Compound, Space group, System, Theory, Remark, Result
Ca6 S5, #12, "Sb_S defect (site 3 of 3), 1/15 substitution", r²SCAN+D3(BJ), -, substitution energy 3.17 eV
Ge2 Nb1 Sc2 Ti1(001) slab, #115, 22.0 Å thick film, DFT-r2SCAN, -, mean density of states in a window of roughly ±0.2 eV centred on EF 0.655 states/eV per atom
SnGe, R-3m, -, DFT-r2SCAN, -, a-axis length 4.335 Å; lattice parameter c 42.74 Å
RhAuCu2, P4/mmm, "(110) surface, 5.8 Å film", TM, -, work function 5.02 eV
orthorhombic NiGe, -, -, DFT-HSE06, -, calculated VBM–CBM gap 0.00 eV
AuGa5Te8, C2, "I substituting for Te (site 2 of 4), 1 in 16", DFT-HSE06, doubtful, substitution energy 0.55 eV
Cd3 S1 Te3 Zn1(11-20) slab, #160, 4.4 Å thick film, DFT-HSE06, -, surface energy 0.18 J/m^2
Ti8C3N2, C2/m, "Nb substituting for Ti (next to 3 C and 1 N), 1 in 16", HISS, -, mean density of states in a window of roughly ±0.4 eV centred on EF 0.353 states/eV per atom
Ge1 Se4 Sn1, -, "Sb_Sn defect in a sheet, 25% Sb doping", DFT-r2SCAN, -, thickness between the outermost atoms 3.126 Å; average nearest-neighbor distance at the 6-coordinate dopant site 2.716 Å; relative change in area per atom 0.189 %
La6 P1 Sb5, #12, -, vdW-DF2, -, mean density of states in a window of roughly ±0.4 eV centred on EF 0.191 states/eV per atom
Al1 Co2 Ir2 Mg1 Ti2, #115, "Zn_Al defect, 1/4 substitution", DFT-r2SCAN, -, mean density of states in a window of roughly ±0.4 eV centred on EF 0.330 states/eV per atom; electron spin polarization in an energy window around EF 51.38 %; total magnetization of the cell 3.127 μB; maximum site-projected spin moment 1.065 μB
Al3 Si1 Sr1, #107, "Va_Si⁰ defect, 45 atoms/cell", DFT-PBEsol, -, mean density of states in a window of roughly ±0.4 eV centred on EF 0.367 states/eV per atom